At the r2SCAN meta-GGA level, SnV2O6 (P-31m, no. 162) (spin-polarized, FM) shows a volume of 10.4 Å³/atom. At the DFT-LDA level, Bi2Ba3C7 (I4/mmm, no. 139) (remark: doubtful: it includes the strain energy of another functional's geometry) shows a formation energy of 2.07 eV/atom. According to DFT-LDA, InMnRh2 (P4/mmm, no. 123) has a net magnetic moment of 1.09 μB/atom. According to SevenNet-0 (machine-learned potential), VMo6Cr (Cmmm) (remark: without LO-TO splitting) has a highest zone-center phonon frequency of 189 cm-1. At the DFT (PBEsol) level, CoTiGe (P-62m, no. 189) (uniaxial strain ε = +1.6% along [0001]) shows a mean transverse strain of -0.547 %. According to r2SCAN meta-GGA, a sheet of NpSO5 has an electron affinity of 6.43 eV. According to PET-OMat-S (machine-learned potential), CuAlW (I4mm, no. 107) has a shear modulus (Hill average) of 67.14 GPa, a Young's modulus (Hill average) of 178.2 GPa, an elastic constant C11 of 335.2 GPa, an elastic constant C12 of 70.67 GPa, an elastic constant C13 of 142.8 GPa and an elastic constant C33 of 189.4 GPa. According to HSE06 hybrid DFT, Ta2BaSe2S4 (Cm, no. 8) (pressurized to 0.5 GPa) has a volume of 27.6 Å³/atom. According to RS-DDH, CoPbNaH6 (F-43m, no. 216) has a calculated smallest direct gap of 3.044 eV. At the DFT (PBEsol) level, GaAl3Au2V2 (Fmmm, no. 69) (lattice parameters set to Ti2Au2Al3Ga values) shows a density of states within about 0.2 eV of the Fermi level of 0.598 states/eV per atom. Experiment gives unstrained Mg2Ge (Fm-3m) a smallest direct gap of 1.64 eV. At the MN12-SX level, antifluorite Mg2Ge (+2% [001] uniaxial strain, lateral dimensions fixed) shows a calculated smallest direct gap of 1.015 eV and a median energy of the optical transitions of 2.639 eV. At the DFT (PBEsol) level, MoSrCO2 (P4/mmm, no. 123) shows a volume of 12.8 Å³/atom.